## binding of HO2⁻ to [Zn(HO2)2(H2O)3] in water to give [Zn(HO2)3(H2O)2]⁻ and H2O, ligand, in any protonation state: peroxide
ωB97M-V/SMD//B3LYP-D4 with 12 explicit outer waters results
remark: this method missed its lab check; the method's mean absolute error on like measurements is 1.8 log units
log K for binding at 25 °C: -1.0
ΔG° of reaction at 25 °C: 5.6 kJ/mol

## C-type Y2O3, interstitial H atom (H(i)), C1 geometry, q = +1
PBEsol at r2SCAN's lattice results
H–O bond length at the defect: 1.012 Å
H···O distance from the defect H atom to the nearest acceptor it points toward: 1.821 Å

## cobalt (0001) with 100% of its fcc hollows filled by adsorbed H, reaction BuSH → SBu* + H* (by S-H scission; BuSH = butanethiol), 0.84 nm² supercell
r2SCAN+rVV10 results
q_Bader of the reacting Co atom at the transition state: 0.31 e
q_Bader of the reacting S atom at the transition state: -0.24 e
q_Bader of the reacting H atom at the transition state: 0.00 e

## wurtzite GaN with 8.33% Y on the cation sublattice, (0001) layer biaxially strained by +2%, one Ga44Y4N48 quasirandom cell, no configurational averaging
r²SCAN results
remark: not checked against measurements
c-axis longitudinal speed of sound under open-circuit conditions: 7.38 km/s

## the gas-phase dissociative ionization e⁻ + GeF2(OH) → GeF2 + OH⁺ + 2 e⁻
B2GP-PLYP-D3(BJ)//ωB97X-D3(BJ) results
remark: not checked against measurements
thermochemical threshold at 0 K: 14.86 eV

## bare Ru(0001), reaction RuO4 → RuO3* + O* at a full inhibitor layer of CF3COOH (bound by CF3COOH → C2O2F3* + ½ H2; 6.3 per nm²), 1.57 nm² cell
optB88-vdW//r2SCAN+rVV10 results
remark: not checked against measurements; the inhibitors move aside, over an unknown barrier
reaction energy with the products still adsorbed, referenced to the separated reactants: -2.04 eV

## O-covered TiN(111) (1 ML O in the sites the next N layer would occupy), 1/3 of the O carrying H, reaction O-H* + Hf(NMe2)4 → O-Hf(NMe2)3* + HNMe2 (with further changes of bonds; Hf(NMe2)4 = tetrakis(dimethylamido)hafnium), 0.93 nm² supercell
RPBE//r2SCAN+rVV10 results
remark: not checked against measurements; other bonds change too
reaction energy between isolated reactants and isolated products: -1.26 eV

## gas-phase reaction SnCl3(NHtBu) → SnCl3(NH2) + Me2C=CH2
transition-state theory on CCSD(T)//PBE0-D3(BJ) results
remark: not checked against measurements
common logarithm of the unimolecular rate coefficient in the high-pressure limit (s⁻¹), 200 °C: -16.4
common logarithm of the unimolecular rate coefficient in the high-pressure limit (s⁻¹), 300 °C: -11.1
common logarithm of the unimolecular rate coefficient in the high-pressure limit (s⁻¹), 400 °C: -7.3